DFT results

Calculations on an Al dopant on a B site (Al_{B}) in h-boron nitride (at the measured lattice, charge -1, spin 1/2, about Cs symmetry, nucleus: B with 3 N at 1.49 to 1.50 Å, with the most spin) with DD-PBE0 on HSE06 geometries (remark: this charge is never the stable one) yield an isotropic component of the boron-11 hyperfine interaction of 48.7 MHz, a dipolar hyperfine coupling T of ¹¹B (A∥ = a_iso + 2T) of 20.7 MHz, a nuclear quadrupole coupling constant of ¹¹B of 1.46 MHz and a ∫(ρ↑ − ρ↓) dV over the atom's Voronoi cell of 0.330 electrons.